Within PET-MAD-S 1.6 (machine-learned potential), Ba3SrAu4Sn2 in C2 is found to have a mean atomic volume of 30 Å³/atom. Within PBEsol, V4SbSe8 in F-43m, No. 216 is found to have a theoretical VBM–CBM gap of 0.0 eV. Vanadium-site titanium (site 1 of 2) in vanadium molybdenum silicide V5MoSi2 in P-4m2, No. 115 (on 1 of 20 sublattice sites) was studied in r²SCAN+rVV10, where its average DOS within approximately ±0.4 eV of the Fermi level equals 1.017 states/eV per atom. Tungsten-site hafnium in VWCr2 intermetallic in P4/mmm, No. 123 (on 1 of 8 sublattice sites) was studied in HSE06 (remark: doubtful: the average over energy may be far from the value at the Fermi level itself, and can even change the other way), where its average DOS within approximately ±0.4 eV of the Fermi level equals 0.540 states/eV per atom. Within MS0, palladium-site gold in CoPt2Pd intermetallic in P4/mmm, No. 123 (on 1 of 8 sublattice sites) is found to have an average DOS within approximately ±0.4 eV of the Fermi level of 0.879 states/eV per atom, a spin polarization around the Fermi energy of 11.11 % and a maximum local spin moment of 2.185 Bohr magnetons. Zr2ZnAl intermetallic in Amm2, No. 38 was studied in r2SCAN, where its E_f equals -0.4 eV per atom. Nb5Mo intermetallic in Cmmm, No. 65 was studied in OFR2, where its average DOS within approximately ±0.2 eV of the Fermi level equals 1.173 states/eV per atom. Within HSE06, SrPdZnGa2 intermetallic in I-4m2, No. 119 is found to have an average DOS within approximately ±0.2 eV of the Fermi level of 0.444 states/eV per atom. Within AM05, a neutral vacancy on the yttrium sublattice in LiYPo2 in R-3m, No. 166 (calculated in a cell of 28 atoms) (remark: doubtful) is found to have a M_tot per cell of 0.014 Bohr magnetons and a maximum local spin moment of 0.002 Bohr magnetons. Within r²SCAN+D3(BJ), a two-dimensional structure of SbSeCl in P3m1, No. 156 (layer count 1) is found to have an average nearest-neighbour interatomic distance of 2.804 Å, a z_max − z_min of the atomic positions of 3.253 Å and a cell length a of 3.984 Å. S substituting for N in Ga5NPAs3 in Imm2 (1 in 5) was studied in vdW-DF-C09 (remark: doubtful: it includes the strain energy of another functional's geometry), where its substitution energy E_sub equals -2.0 eV. A neutral vacancy on the oxygen sublattice (site 12 of 12) in molybdenum oxide MoO3 in P1, No. 1 (Mo-rich case, periodic cell with 32 atoms) was studied in AM05 (remark: doubtful: it includes the strain energy of another functional's geometry), where its E_f equals -0.3 eV. Within LDA, ordered Cd0.5Zn0.5Te in P-4m2, No. 115 is found to have a theoretical widest DOS gap near the Fermi level E_F of 0.631 eV and a theoretical HOMO-LUMO gap of 0.631 eV. Fe9Al2In10 intermetallic in C2, No. 5 was studied in PET-OMat-S (machine-learned potential), where its E_f equals 0.1 eV per atom. Within HSE06, a neutral vacancy on the copper sublattice in TaIr2Cu intermetallic in I4/mmm, No. 139 (calculated in a cell of 32 atoms) is found to have an average DOS within approximately ±0.4 eV of the Fermi level of 0.414 states/eV per atom. A neutral vacancy on the gallium sublattice (site 1 of 3) in Mg6Ga5Al intermetallic in Immm, No. 71 (36-atom supercell, elemental reference states) was studied in rMS-RPBEl (remark: doubtful: it includes the strain energy of another functional's geometry), where its E_f equals 0.8 eV.